formula; symmetry; system; theory; remark; CBM effective mass [m₀]
Al3GaTi2O10; Cm; -; r2SCAN; -; 2.63
Ti2Pt2InBi; I-42d; -; rMS-RPBEl; doubtful; 0.92
ScSbSe3; P21/m; -; r2SCAN+D3(BJ); -; 0.70
Cs3RbBi4H4; P1; -; MS-PBEl; -; 0.41
BaSrAl4S4Se4; C222; -; optB88-vdW; -; 0.32
WMoS3Se; C2/m; sheet, 2 layers; HSEsol; -; 0.41
CsK3Te2Cl8I4; P-4m2; -; PBEsol; -; 0.39
RbKZn2P2; P-3m1; -; r2SCAN; doubtful; 0.18
BaPbZr2O6; Imm2; -; LDA; -; 0.62
CaLa2ZrO6; R-3; -; PBEsol; doubtful; 2.81
Cd2SePo; I-42d; -; HISS+SOC; -; 0.04
In2AlGaO6; Cm; -; r2SCAN; -; 0.28